DFT results

Q: What does r²SCAN+rVV10 give for NbPo2 (P63/mmc, #194) (no spin)?
A: The formation energy is -0.21 eV per atom.

Task: estimate the r²SCAN result for TiPt6Sn (R-3m).
Answer: formation energy -0.63 eV per atom

Q: What does r²SCAN+rVV10 give for KNa3Sr2Te2I4 (C2/m, #12)?
A: The formation energy is -1.66 eV per atom.

Q: What does r²SCAN give for HgCd2BeO4 (Pmn21, #31)?
A: The formation energy is -1.35 eV per atom.

Q: What does LDA give for PtHgTl (P-62m)?
A: The formation energy is 0.00 eV per atom.

Task: estimate the r²SCAN result for KBa2CrTa2O9 (P-3m1, #164).
Answer: formation energy -3.06 eV per atom

Q: What does HSE06 give for Zn4Be6Ge3Si7N20 (Pm)?
A: The formation energy is -0.90 eV per atom.

Q: What does r²SCAN+rVV10 give for Si4O5(BO3)2 (P1, #1)?
A: The formation energy is -2.87 eV per atom.

Q: What does r²SCAN give for Zr3Ni5Pt4 (C2/m, #12)?
A: The formation energy is -0.76 eV per atom.

Task: estimate the r²SCAN result for Ti3AlH (Pm-3m, #221).
Answer: formation energy -0.41 eV per atom

Q: What does r²SCAN give for ZnMoN2 (P63/mmc, #194)?
A: The formation energy is -0.42 eV per atom.

Q: What does HSE06 give for Ca6NiCu5As6 (P-62m, #189)?
A: The formation energy is -0.87 eV per atom.

Q: What does r²SCAN give for RhAuZn (Pmma, #51)?
A: The formation energy is -0.22 eV per atom.

Q: What does r²SCAN+rVV10 give for CsLuO2 (P63/mmc)?
A: The formation energy is -2.94 eV per atom.

Task: estimate the r²SCAN+rVV10 result for Sr3MgCdSb2Te2 (P3m1, #156).
Answer: formation energy -1.31 eV per atom

Task: estimate the r²SCAN result for HgTiTeO6 (R3, #146).
Answer: formation energy -1.58 eV per atom

Q: What does r²SCAN give for Ni3SnGe (Pmma, #51)?
A: The formation energy is -0.23 eV per atom.

Task: estimate the r²SCAN+rVV10 result for Al3SbAs2 (Imm2, #44).
Answer: formation energy -0.46 eV per atom

Q: What does r²SCAN give for La2Ni3PdSb4 (P-4m2, #115)?
A: The formation energy is -0.73 eV per atom.

Task: estimate the r²SCAN result for Rb2Cu5Te5 (Cmcm, #63).
Answer: formation energy -0.43 eV per atom

Task: estimate the HSE06 result for Ag2S (silver(I) sulfide) (Pn-3m, #224).
Answer: formation energy -0.15 eV per atom
In experiments on Ag2S (β, acanthite, P21/c), the formation enthalpy is -7.6 kcal/mol.

Q: What does r²SCAN give for Ag3AsO4 (I-42m)?
A: The formation energy is -0.71 eV per atom.
When Ag3AsO4 (P-43n) is measured, the formation enthalpy is -634.3 kJ/mol (298 K).

Q: What does r²SCAN+rVV10 give for MgZn2Te3 (I-4m2, #119)?
A: The formation energy is -0.68 eV per atom.

Task: estimate the r²SCAN+rVV10 result for Sr5Ta6O20 (Cm, #8).
Answer: formation energy -3.35 eV per atom

Q: What does r²SCAN give for Co2Ni5Ga4Sb4 (R-3m)?
A: The formation energy is -0.24 eV per atom.

Task: estimate the r²SCAN result for NiPd5Pt2 (P4/mmm, #123).
Answer: formation energy -0.06 eV per atom

Task: estimate the r²SCAN+rVV10 result for Cs2TlBiSe3 (P-1, #2).
Answer: formation energy -0.87 eV per atom

Q: What does r²SCAN give for SrAl2ThO6 (Cmcm, #63)?
A: The formation energy is -3.55 eV per atom.

Q: What does r²SCAN+U give for Bi3Ni2CoO8 (Pmc21, #26)?
A: The formation energy is -1.23 eV per atom.

Q: What does HSE06+D3 give for Bi2O(SeO3)(SeO4) (P-1, #2)?
A: The formation energy is -0.95 eV per atom.

Task: estimate the r²SCAN result for ordered Hf0.25Ti0.75Si (Pm, #6).
Answer: formation energy -0.80 eV per atom

Task: estimate the r²SCAN result for BiRe2O6 (C2/c).
Answer: formation energy -1.61 eV per atom